LiIrSSe in R3m by DFT-HSE06 → cell volume per atom 21 Å^3/atom
ScHf2B6 in P6/mmm by r²SCAN+D3(BJ)-ATM → electronic density of states near the Fermi level (within about 0.2 eV) 0.152 states/eV per atom
MgZn2In2O6 in R3m, (11-20) biaxial strain, ε∥ = +2%, ε⊥ = 0 by HISS → theoretical Eg 3.3 eV
Ca2Au3Si in R-3m by DFT-HSE06 → incompressibility 83 GPa
RbKBr2F2 in Cmcm by DFT-r2SCAN → theoretical direct band gap 2.568 eV
Co2TiAl in P4/mmm by SevenNet-0 (machine-learned potential) (remark: without LO-TO splitting) → ω_max(Γ) 295 cm^-1
PtSi4C4Sn in P3m1, under biaxial strain of +1% in the (11-20) plane by DFT-PBEsol → cell volume per atom 13 Å^3/atom
Mo2NbRu2Cu in P4mm by DFT-PBEsol → single-crystal elastic constant C33 328.4 GPa, single-crystal elastic constant C44 124.9 GPa, isotropically averaged Drude plasma energy 6.639 eV, basal-plane Drude plasma energy ħω_p 7.366 eV, ρ0λ averaged over transport directions 5.816 10⁻¹⁶ Ω m², product of resistivity and electron mean free path in the ab plane 4.510 10⁻¹⁶ Ω m²